Calculated properties

- InGa2P3 [Imm2, orthorhombic]: DFT-PBE electron effective mass 0.08 m₀
- KCdSb [P4/nmm, tetragonal], biaxially strained by -1% in the (001) plane: DFT-PBEsol (remark: without LO-TO splitting) highest Γ-point phonon frequency 148 cm-1